Calculated properties

[PBEsol on rescaled r2SCAN geometries] single Cl atom inserted into amorphous Ti₃₅Si₂₂N₄₃, in one cell, at the most stable site, with nearby atoms Ti 2.47, Ti 2.51, N 2.54, Ti 2.57, Ti 2.65, N 2.78, Ti 3.04 Å away, without zero-point energy (remark: not checked against measurements; the glass itself settled at a site, which makes this unsure; a most stable site has a host atom moved to another place, and a lower one may have been missed; a learned potential made the glass): solution energy at the most stable site (per atom, from Cl2 gas) = -1.18 eV
[r2SCAN meta-GGA] single H atom inserted into amorphous MoN, one simulation cell, energetically preferred site, three Mo atoms at 1.84, 1.94 and 2.24 Å, ZPE neglected (remark: not checked against measurements; a learned potential made the glass): solution energy at the most stable site (per atom, from H2 gas) = -0.29 eV
[PBEsol on rescaled r2SCAN geometries] an extra H atom in amorphous Ti42Si8N50, mean over cells, without zero-point energy (remark: not checked against measurements; the glass itself settled at a site, which makes this unsure; a learned potential made the glass): solution energy at the most stable site (per atom, from H2 gas) = -0.65 eV
[PBEsol on rescaled r2SCAN geometries] single O atom inserted into amorphous Ir₄₅Ta₅₅, one simulated sample, most stable site, local environment of Ta at 2.05, 2.07, 2.08 and 2.10 Å, neglecting zero-point motion (remark: not checked against measurements; a learned potential made the glass): solution energy at the most stable site (per atom, from triplet O2 gas) = -3.22 eV